First-principles data

PBEsol on HSE06 geometries run on bixbyite diindium trioxide, nearest-neighbor V(In)–H(i) pair, charge -1, spin 1/2, on the In site with 6 O at a mean 2.19 Å, about C1 symmetry, nucleus: In with 6 O at 2.09 to 2.21 Å, 2.18 Å from the atom with the most spin (remark: this charge is never the stable one) finished: NQCC of ¹¹⁵In = -145 MHz, spin density integrated over the atom's Voronoi cell = -0.007 electrons